1. wurtzite gallium nitride (space group P6<sub>3</sub>mc, hexagonal), V<sub>N</sub>–Fe<sub>Ga</sub> center, charge state +2, S = 2, approximately Cs symmetry: DD-PBE0 on HSE06 geometries net spin magnetization summed over all Fe sites 3.70 electrons, net spin magnetization summed over all Ga sites -0.07 electrons, net spin magnetization summed over all N sites 0.37 electrons